{"formula": "pair of neutral V and Au atoms in vacuum", "case": "lowest-lying state found, central collision (b = 0), energy in the centre-of-mass frame", "xc": "scalar-relativistic r²SCAN", "remark": "not checked against measurements; r2SCAN's free V atom has a configuration that isn't the lowest in CCSD(T)", "distance of closest approach (at 1 eV) [Å]": 1.839, "distance of closest approach (at 3 eV) [Å]": 1.750, "distance of closest approach (at 10 eV) [Å]": 1.575, "distance of closest approach (at 30 eV) [Å]": 1.355, "distance of closest approach (at 100 eV) [Å]": 1.093}
{"formula": "ruthenium (Ru)", "sg": "P63/mmc, hexagonal", "case": "Cr solute atom at an Ru lattice site, coherent TB on (10-12),", "xc": "PBEsol on r²SCAN geometries", "remark": "not checked against measurements; the guest's magnetic state differs between sites; this method finds another magnetic state", "segregation energy (on the tighter site in the fault plane, negative if bound) [eV]": -0.495}
{"formula": "amorphous indium zinc oxide with an atomic In:Zn ratio of 1:3", "case": "O atom (bonded to 1 In and 3 Zn; 3.52 Å from the defect) at an O vacancy holding one H (charge -1; as H on metal; the missing O was bonded to 1 In and 3 Zn; nearest metals Zn at 1.5 Å, Zn at 2.0 Å, Zn at 2.1 Å, In at 2.1 Å and In at 3.5 Å)", "xc": "HSE06 on r²SCAN geometries", "remark": "such values missed their lab check; a learned potential made the glass; it may ionize in a larger cell; metals trap two of the electrons, and in HSE06 such forms are almost never as stable as charge +1", "quadrupole coupling C_Q of ¹⁷O [MHz]": -1.38}
{"formula": "N-doped amorphous In-Zn-O (one N_O, In:Zn = 2:1)", "case": "O site originally coordinated by three In at 2.09, 2.22 and 2.25 Å and one Zn at 2.47 Å", "xc": "r²SCAN", "remark": "a learned potential made the glass; not checked against measurements, and a related check on crystals missed; a single hole may be bound too weakly; one site in one model", "transition level below conduction band (+1/0) [eV]": -0.95, "transition level above valence band (+1/0) [eV]": 1.84}
{"formula": "iridium (Ir)", "sg": "Fm-3m, cubic", "case": "C interstitial", "xc": "r²SCAN", "relaxation volume (216-site supercell) [Å³]": 8.8, "distance from the defect atom to the nearest Ir atom [Å]": 2.03, "Bader charge of the C defect atom [e]": -0.67}
{"formula": "coincidence interface of Ru(0001) with β-Si3N4(0001)", "case": "commensurate 25:3 interface supercell, rotated 30°, Si3N4 strained 2.6%/2.6%", "xc": "r²SCAN", "remark": "not checked against measurements; an idealized interface", "work of cleaving inside the Ru, leaving its interfacial layer attached [J/m²]": 5.14}
{"formula": "H-terminated Si0.5Ge0.5(001)-(2×1) apart from the reaction site, pseudomorphically strained to Si (−2.0%)", "case": "reaction SiH2Cl2(g) → SiH2Cl* + Cl* (dissociative adsorption; SiH2Cl goes to the Ge atom and Cl to the Si atom) at the two atoms of one dimer (bare Si and bare Ge), A = 2.36 nm² per surface cell", "xc": "RPBE//r²SCAN+rVV10", "remark": "r2SCAN+rVV10 missed its lab check on barriers; a barrierless path may exist; one random arrangement of the alloy", "activation barrier (from the adsorbed state) [eV]": 0.27, "transition-state energy (relative to the separated reactants) [eV]": 0.39, "reverse barrier [eV]": 1.60, "overall barrier (largest rise from any state to a later one) [eV]": 0.39}
{"formula": "amorphous GeS2 network", "case": "one He atom", "xc": "PBE0-D3(BJ) on r²SCAN+rVV10 geometries", "remark": "not checked against measurements; a learned potential made the glass; in some cells a lower path may be missing", "barrier to permeation (highest point of the easiest path through the glass, relative to the free gas, median over 5 cells) [eV]": 0.24, "barrier to diffusion (highest point of the easiest path through the glass, relative to the lowest site, median over 5 cells) [eV]": 0.27}
{"formula": "CN on hydroxylated α-cristobalite SiO2(101) with 4.9 Q3 silanols per nm²", "case": "coverage 0.61 per nm², reacted: CHNO (with OH from the surface, on Si)", "xc": "RPBE-D3//r²SCAN+rVV10", "remark": "the same calculation in r2SCAN+rVV10 missed its lab check; other products may be lower", "reactive adsorption energy from the gas (negative if exothermic) [eV]": -1.45}
{"formula": "aluminum nitride (AlN)", "case": "migration of the H interstitial, path: the lowest for long-range travel along one line, charge -1", "xc": "PBEsol", "remark": "not checked against measurements", "lowest principal value of the saddle's elastic dipole less the ground state's orientation average (positive if it expands the crystal) [eV]": -9.6, "middle principal value of the saddle's elastic dipole less the ground state's orientation average (positive if it expands the crystal) [eV]": 6.6, "highest principal value of the saddle's elastic dipole less the ground state's orientation average (positive if it expands the crystal) [eV]": 6.6}
{"formula": "first intermediate of Ge–O bond scission in GeCl2(OH)-OGeH3 (GeO2 cluster model) by HF in water", "case": "3 further explicit waters, etchant at 1 mol/L, associative path; at this point: adduct", "xc": "ωB97M-V/SMD//B3LYP-D4", "Ge-O Wiberg bond order (bond to the leaving group)": 0.72, "intrinsic atomic orbital charge on the central Ge [e]": 1.48, "intrinsic atomic orbital charge on the leaving O [e]": -0.89, "Ge-F Wiberg bond order (new bond)": 0.47}
{"formula": "aqueous [CeO(H2O)6]²⁺", "case": "pentagonal bipyramidal, singlet", "xc": "B3LYP-D4/C-PCM with no outer waters", "O-H bond length of the most positive H [Å]": 0.971, "zero-point energy [kJ/mol]": 374.8, "coordination number of Ce": 7}